Calculated properties

* interstitial oxygen near the interface between amorphous HfO2 and monolayer MoS2, 0.1 Å into the monolayer MoS2 from interface 1, bonded to 1 S at charge 0, bonded to 1 H + 1 Hf at charge -2: HSE06+D3(BJ) (remark: one site in one model; the defect moves or rebonds away from this site) total spin magnetization in charge state -2 0.00 μ_B, O–H bond length, the shortest bond of the O atom, in charge state -2 0.983 Å, IAO partial charge on O (charge state -2) -0.83 e
* gas-phase dissociative electron attachment e⁻ + GeMe2(iPr) → GeMe2⁻ + iPr: CCSD(T)//ωB97X-D3(BJ) (remark: not checked against measurements) thermochemical onset at 0 K 1.29 eV
* hafnon (HfSiO4), interstitial Fe atom: hybrid DFT (HSE06) (remark: a lower state may be missing; this method missed its lab check on levels) emission linewidth at 300 K for hole capture by the +1 charge state 0.69 eV
* hydroxylated hexagonal La2O3(0001), with 10.0 OH per nm², reaction O-Zr(NMe2)3* + H2O → O-Zr(NMe2)2(OH)* + HNMe2 (co-reactant's ligand exchange; following O-H* + Zr(NMe2)4 → O-Zr(NMe2)3* + HNMe2; the grafted Zr is bonded to one O and two OH of the surface), 1.20 nm² cell: r2SCAN+rVV10 Zr–O distance for the bond formed in the reaction, in the product 2.11 Å
* a-HfO2/a-InGa3Zn2O8 stack, O vacancy with added 2 F (charge 0; 0.2 Å into the amorphous HfO2 from the interface; nearest its centre are F at 1.1 Å, F at 1.3 Å and Hf at 1.9 Å) in a stack: PBEsol on HSE06 geometries (remark: atoms' shifts narrowly missed their lab check; one small model of the interface; includes a wider rearrangement of the stack; a lower structure may be missing) defect-induced initial-state ΔEB(O 1s) for one atom at a distance of 2.9 Å from the defect center -0.08 eV, defect-induced initial-state ΔEB(O 1s) for one atom at a distance of 3.0 Å from the defect center 0.06 eV, defect-induced initial-state ΔEB(Zn 2p) for one atom at a distance of 3.1 Å from the defect center -0.29 eV, defect-induced initial-state ΔEB(O 1s) for one atom at a distance of 3.2 Å from the defect center -0.01 eV, defect-induced initial-state ΔEB(O 1s) for one atom at a distance of 3.3 Å from the defect center -0.23 eV, defect-induced initial-state ΔEB(Zn 2p) for one atom at a distance of 3.3 Å from the defect center 0.11 eV
* In-Ga-Zn oxide (amorphous, 4:1:1 metal atomic ratio), In atom (bonded to 5 O; to 6 O without the defect; 2.17 Å from the defect) at an O vacancy (charge 0; the missing O was bonded to 4 In; nearest metals In at 1.8 Å, In at 2.1 Å, In at 2.2 Å, In at 2.8 Å and In at 3.5 Å): DFT (r2SCAN) (remark: such values missed their lab check, which had only other elements; a learned potential made the glass; includes a lasting rearrangement of the glass; the sign means little, as η is near 1) C_Q(¹¹⁵In) -144 MHz, quadrupole asymmetry parameter η 0.93
* reaction Ru(Me-amd)2(CO)2* → Ru(Me-amd)(CO)2* + Me-amd* on Al-terminated RuAl(100) precovered with 2.5 CH3 per nm², 1.61 nm² cell, Me-amd: N,N'-dimethylacetamidinate: rev-vdW-DF2 (remark: this method missed its lab check on clean surfaces' barriers; the barrier may be far too high, as the path may not begin at the reactant's lowest pose; the clean surface was searched harder than the layer; DFT didn't follow the whole path; the clean surface's value is doubtful; it binds differently on the clean surface) ETS(covered) − ETS(clean), both relative to the gas phase -0.71 eV
* MoCl5 adsorbate on a bare β-Ga2O3(010) slab, coverage 0.73 per nm², reacted: split into MoCl3 (on O) and 2 × Cl (on Ga), 2 Mo-Cl bonds opened: rev-vdW-DF2//r2SCAN+rVV10 (remark: not checked against measurements; the surface is metastable, as it has a lower form; other products may be lower) reaction energy for chemisorption from the gas, with reaction at the surface (negative = exothermic) -4.57 eV
* midpoint structure between the AbbA BccB and AbbA CaaC registries of R-stacked bilayer GaSe, with +2% biaxial strain applied, stacking notation starts at the bottom, capitals mark anions: rev-vdW-DF2 in Quantum ESPRESSO on VASP's geometries (remark: not checked against measurements; sensitive to the choice of valence shells) stacking energy relative to AbbA BccB 14.53 meV per unit cell
* Si dangling bond with three N back-bonds where As replaces the Si, near the Si3N4/Al0.25Ga0.75N interface on the polar faces, Si3N4/Al0.25Ga0.75N interface #2 (N-polar, (000-1)), 5.1 Å on the amorphous Si3N4 side: hybrid DFT (HSE06) (remark: one site in one model; this method missed its lab check) 75As isotropic hyperfine interaction at the main spin-bearing atom, charge state -1 -9.8 MHz
* IrAl in Pm-3m, cubic, Cr diffusing by the vacancy mechanism, substituting for Al, as a complex with a vacant Al site: optB86b-vdW on r2SCAN geometries (remark: not checked against measurements; activation energies built on it missed their lab check) 3D migration barrier 3.25 eV, peak energy of the highest impurity–vacancy exchange step, measured from the most strongly bound impurity–vacancy pair 3.25 eV
* clean amorphous HfO2 with adsorbed CH4, undissociated, 0.84 molecules/nm²: RPBE-D3//r2SCAN+rVV10 (remark: not checked against measurements; one small patch, and a learned potential made the glass) Ead (negative values indicate attraction to the surface) -0.27 eV
* gas-phase ion-pair formation e⁻ + ZrF2(NMe2)2 → ZrF2(NMe2)⁻ + NMe2⁺ (rearranged) + e⁻: r2SCAN-D4//ωB97X-D3(BJ) (remark: not checked against measurements) thermochemical onset at 0 K 9.08 eV
* aqueous cleavage of the Si-O bond of Si(CH2CH2CF3)(OH)2-OSiH3 (a cluster model of a low-k film or a silane's monolayer) by H3PO4, 3 additional explicit water molecules, 1 M etchant, associative mechanism: ωB97M-V/C-PCM//B3LYP-D4 (remark: this method missed its lab check) relative Gibbs energy of the pre-reactive complex (25 °C, separated reactants as zero) 16.5 kJ/mol, Gibbs free energy of the first transition state (Si-O bond formation and 2 H transfers) relative to the separated reactants at 25 °C 79.3 kJ/mol, free energy ΔG of the reaction intermediate referenced to infinitely separated reactants (adduct, 25 °C) 64.8 kJ/mol, Gibbs energy ΔG of the post-reactive complex relative to the reactants at infinite separation (25 °C) 23.6 kJ/mol
* hydroxylated α-cristobalite SiO2(101) (single silanols, 4.9 OH/nm²), O atom (in H5O3Si2; bonded to 2 O) of the adsorbed product of the step O-SiH2(SiH3)* + O3 → O-SiH(SiH3)(OOOH)* (earlier: Si3H8 binds at O-H and loses SiH3 as SiH4), areal coverage of 0.61 per square nanometer: r2SCAN on r2SCAN+rVV10 geometries (remark: the product may have lower forms) Bader atomic charge q(O) in the electronic ground state -0.03 e
* a-HfO2/a-InGaZnO4 stack, Hf atom (bonded to 6 O at 2.03 to 2.19 Å; 3.4 Å from the defect's centre; 0.1 Å into the amorphous InGaZnO4 from the interface) at an O vacancy with added H (charge +3; 2.7 Å into the amorphous HfO2 from the interface) in a stack: HSE06 ΔSCF (remark: atoms' shifts narrowly missed their lab check; one small model of the interface; includes a wider rearrangement of the stack; atoms move off their sites; the passivant doesn't stay bonded at the defect; the frozen core made Hf's shifts 21% too large in test molecules; the band offset between the layers probably has the wrong sign) Hf 4f CLS vs. mean BE inside defect-free a-HfO2 0.44 eV